| Formula | Symmetry | Theory | Formation energy [eV/atom] | measured |
|---|---|---|---|---|
| manganese aluminate spinel | Fd$\bar{3}$m, #227 | DFT (PBE) | -2.53 | formation enthalpy = -501.4 kcal/mol (spinel, 298 K) |
| BHS | I-4 | DFT (r2SCAN) | -0.31 | - |